[N12] Zn₂TiPbO₆ (space group R3) (remark: doubtful): effective mass of electrons = 0.49 m_0
[PET-MAD-S 1.6 (machine-learned potential)] Pd₃Au₃Cu₃In₂Sn (space group P-1): bulk modulus = 120 GPa
[PBEsol] CdGaSbS (space group R3m): E_form = -0.4 eV atom⁻¹
[r²SCAN] AgCuAl₂S₂Te₂ (space group C2): hole conductivity effective mass (directional harmonic mean) = 0.765 m_0
[HSE06] indium tantalate (space group Cmmm), with the lattice vectors of GaTaO₄: calculated smallest valence-to-conduction band gap at the same k-point = 4.539 eV
[PBEsol] ordered Ga₀.₂Al₀.₈P₀.₂As₀.₈ (space group Imm2), P = 3 GPa: volume = 21 Å3/atom
[r²SCAN] MgCu2GeSe4 (space group I-42m), -1.5% uniaxial strain along [001]: lowest ω_opt(Γ) (< 0 if imaginary) = 59.41 cm-1
[CAM-B3LYP] half-Heusler VCoGe: calculated smallest valence-to-conduction band gap at the same k-point = 4.644 eV
[r²SCAN] BaNbNO₂ (space group P4mm): volume = 15 Å3/atom
[PBEsol] SrPd₂In₅ (space group Immm): Debye temperature from elastic constants = 218.9 K
[r²SCAN] Hf₃Zn₂In (space group P4/mmm): unit cell dimension a = 3.039 Å, c = 12.29 Å, crystal density = 11.43 g/cc, average nearest-neighbour interatomic distance = 2.891 Å, minimum first-shell distance around In = 3.039 Å, distance from indium to the furthest atom in its first coordination sphere = 3.173 Å
[PBEsol] Rh₂CuAl (space group P4/mmm): N(E) within ~0.2 eV of E_F = 0.989 states/eV per atom, ⟨v_F⟩ = 2.855 10⁵ m/s
[PBEsol] Al2B3N4Sb (space group Imm2): lowest ω_opt(Γ) (< 0 if imaginary) = 65.44 cm-1
[r²SCAN] RbGaBr3 (space group C2/m): mean nearest-neighbour distance of Br = 2.395 Å
[PBEsol] ordered PbS₀.₇₅Se₀.₂₅ (space group C2/m) (remark: doubtful): hole conductivity effective mass (directional harmonic mean) = 0.116 m_0
[PET-OMAD-S (machine-learned potential)] Rb2Au2SeS (space group Amm2): enthalpy of mixing ΔH_mix from the Cmcm end members RbAuS and RbAuSe = 1.860 meV per atom